formula  space group  system  method  calculated band gap [eV]
GePbS₄  I-4  -  DD-RSH-CAM  2.3
InGa₃P₂As₂  R3m  shear strain of +3.38% between the [0001] and [1-100] directions  MVS  1.4
ordered Al₀.₅In₀.₅O  I4mm  -1% uniaxial deformation along [110]  DD-r²SCANH  4.2
CdZnSi₂Sb₂P₂  C2  -  DFT-HSE06  1.0